DFT results

DD-RSH-CAM predicts that Ar in an interstitial position (Ar(i)) in 2H-molybdenum disulfide (P6_3/mmc) has a r_min(Ar–S), charge state q = 0 of 2.67 Å.